Within DFT (PBEsol), a (100) slab of AuTlI6 [C2/m, monoclinic] (film thickness 14.4 Å) is found to have a VBM depth below vacuum of 5.72 eV.